Simulation summary

Q: What does DFT-r2SCAN give for the Zn-In-Ga compound Zn4In2Ga5 in P-1, No. 2?
A: The nearest neighbours (Zn–Zn) is 2.50 Å, the nearest neighbours (Ga–Ga) is 2.54 Å, the nearest neighbours (Zn–Ga) is 2.56 Å and the nearest neighbours (In–Ga) is 2.85 Å.

Task: estimate the DFT-r2SCAN result for the Co-Ni-Ga compound CoNiGa2 in P4/mmm, No. 123.
Answer: bulk modulus 175 GPa

Task: estimate the DFT-r2SCAN result for Sr3CaMg3 in Cmmm.
Answer: interband ε2 (0.5 eV) 71, interband ε2 (0.75 eV) 30, interband ε2 (1 eV) 19, interband ε2 (1.25 eV) 11, interband ε2 (1.5 eV) 8.9 and interband ε2 (2 eV) 5.8

Task: estimate the DFT-r2SCAN result for Ca5TiSn4B10O30 in P-1, No. 2.
Answer: nearest neighbours (B–O) 1.37 Å, nearest neighbours (Ti–O) 1.96 Å, nearest neighbours (Sn–O) 2.05 Å and nearest neighbours (Ca–O) 2.35 Å

Task: estimate the DFT-r2SCAN result for GeP2 in Pa-3.
Answer: wavelength (dip in reflectance) 520 nm and reflectance (dip in reflectance) 46 %

Q: What does DFT-r2SCAN give for η-Ta2N3?
A: The states at the Fermi level per eV per atom of its element (Ta 5d) is 0.42 and the states at the Fermi level per eV per atom of its element (N 2p) is 0.12.

Task: estimate the DFT-r2SCAN result for barium scandium iridium oxide (Ba4ScIr3O12) in R-3m, No. 166.
Answer: volume 14.0 Å³/atom

Task: estimate the DFT-r2SCAN result for Sc3Cu3Ga8 in Immm.
Answer: theoretical band gap 0.00 eV

Q: What does r2SCAN+rVV10 give for the Ba-Sn-Bi compound Ba4SnBi4 in P42/nmc, No. 137?
A: The states at Fermi level with spin-orbit coupling is 0.13 per eV per atom.

Task: estimate the r2SCAN+U result for CrCmTeO6 in P-31c, No. 163.
Answer: theoretical least direct gap 3.16 eV and theoretical band gap with spin-orbit coupling 2.68 eV

Task: estimate the DFT-r2SCAN result for Bi2(SO4)(TeO3)2 in C2/c.
Answer: mean Bader charge (Bi) 2.10 e, mean Bader charge (Te) 2.40 e, mean Bader charge (S) 4.05 e and mean Bader charge (O) -1.31 e

Task: estimate the DFT-r2SCAN result for niobium arsenide (Nb2As) in Pnma, No. 62.
Answer: permittivity at 633 nm (ε1) -1.7 and permittivity at 633 nm (ε2) 23

Q: What does DFT-r2SCAN give for the Ca-Pd-Au compound Ca4PdAu2 in R-3m, No. 166?
A: The field gradient Vzz (Pd) is -1.15 ×10²¹ V/m², the field gradient's asymmetry (Pd) is 0.00, the quadrupole coupling size (Pd) is 18.4 MHz and the highest NQR line (Pd) is 5.53 MHz.

Task: estimate the DFT-r2SCAN result for thallium copper fluoride (TlCu2F8) in I422, No. 97.
Answer: theoretical band gap with spin-orbit coupling 0.00 eV

Task: estimate the DFT-r2SCAN result for the Ta-W compound TaW in P-1, No. 2.
Answer: mean Bader charge (Ta) 0.44 e and mean Bader charge (W) -0.44 e

Task: estimate the DFT-r2SCAN result for SrPd8P2 in C2/m.
Answer: absorption of a small sphere in water (400 to 700 nm) 19 μm²/μm³ and absorption of a small sphere in water (700 to 1350 nm) 5.3 μm²/μm³

Q: What does DFT-r2SCAN give for the Ba-Au-Ga-Sn compound Ba2Au4Ga3Sn in P-4m2, No. 115?
A: The interband ε2 (3 eV) is 6.4 and the interband ε2 (5 eV) is 6.4.

Task: estimate the DFT-r2SCAN result for the Ni-Rh compound Ni3Rh2 in Immm, No. 71.
Answer: energy of formation 0.02 eV/atom

Q: What does DFT-r2SCAN give for TiIrPd in Cmcm?
A: The absorption of a small sphere in water (400 to 700 nm) is 7.4 μm²/μm³ and the absorption of a small sphere in water (700 to 1350 nm) is 3.7 μm²/μm³.

Task: estimate the DFT-r2SCAN result for scandium niobium rhodium boride (Sc2NbRh5B2) in P4/mbm, No. 127.
Answer: field gradient Vzz (Sc) -0.81 ×10²¹ V/m², field gradient's asymmetry (Sc) 0.60, quadrupole coupling size (Sc) 4.29 MHz, highest NQR line (Sc) 0.884 MHz, field gradient Vzz (Nb) -0.07 ×10²¹ V/m² and field gradient's asymmetry (Nb) 0.00

Task: estimate the DFT-r2SCAN result for the Ag-Ga compound AgGa in Pmmn, No. 59.
Answer: electrons per atom (filled shells, Ag 4d) 9.8, band centre from the Fermi level (filled shells, Ag 4d) -5.42 eV, electrons per atom (filled shells, Ga 4s) 1.3, band centre from the Fermi level (filled shells, Ga 4s) -6.01 eV, electrons per atom (filled shells, Ga 4p) 2.2 and band centre from the Fermi level (filled shells, Ga 4p) -4.05 eV

Task: estimate the r2SCAN+U result for magnesium tantalum molybdenum oxide (Mg2TaMoO6) in R3, No. 146.
Answer: bulk modulus 183 GPa

Task: estimate the r2SCAN+rVV10 result for Ni2CrSe6 in C2/m.
Answer: elastic constant (C11) 46.6 GPa, elastic constant (C12) 31.2 GPa, elastic constant (C13) 29.6 GPa, elastic constant (C22) 113 GPa, elastic constant (C23) 43.6 GPa and elastic constant (C33) 97.7 GPa

Q: What does DFT-r2SCAN give for In6MoO12 in R-3?
A: The electron mass (in the ab plane) is 5.4 m_e and the electron mass (along c) is 3.5 m_e.

Task: estimate the DFT-r2SCAN result for calcium hafnium nickel silicide (CaHfNi4Si4) in P4/mmm, No. 123.
Answer: width of hyperbolic range 0.00 eV and mean interband ε2 from 800 to 2500 nm 33

Q: What does DFT-r2SCAN give for Fe3Co3Si2 in Pmmm?
A: The mean interband ε2 from 800 to 2500 nm is 28.

Task: estimate the r2SCAN+rVV10 result for sodium lithium thallium chloride (Na2LiTlCl6) in R3, No. 146.
Answer: electrons per atom (filled shells, Tl 6s) 1.0, band centre from the valence band top (filled shells, Tl 6s) -5.22 eV, electrons per atom (filled shells, Tl 6p) 1.3, electrons per atom (filled shells, Cl 3p) 5.6 and band centre from the valence band top (filled shells, Cl 3p) -0.93 eV

Task: estimate the r2SCAN+rVV10 result for sodium indium gallium iodide (NaInGa2I4) in P2/m, No. 10.
Answer: mean Bader basin volume (Na) 10.7 Å³, mean Bader basin volume (In) 30.3 Å³, mean Bader basin volume (Ga) 24.8 Å³ and mean Bader basin volume (I) 49.0 Å³

When Co (Fm-3m) is measured, the formation enthalpy is 0.11 kcal/mol (face-centered cubic, 298 K, relative to hexagonal Co).
Q: What does DFT-r2SCAN give for Co in Fm-3m?
A: The energy of formation is 0.00 eV/atom.

Task: estimate the DFT-r2SCAN result for the Ca-Ag-Sn compound CaAg2Sn in Fm-3m, No. 225.
Answer: states at the Fermi level 0.21 per eV per atom

Task: estimate the DFT-r2SCAN result for palladium platinum germanide (Pd2PtGe2) in Cmc21, No. 36.
Answer: theoretical band gap 0.00 eV

Task: estimate the DFT-r2SCAN result for ordered Hf2Sn0.5Ge0.5N in P-6m2, No. 187.
Answer: nearest neighbours (Hf–N) 2.25 Å, nearest neighbours (Hf–Ge) 2.81 Å and nearest neighbours (Hf–Sn) 3.02 Å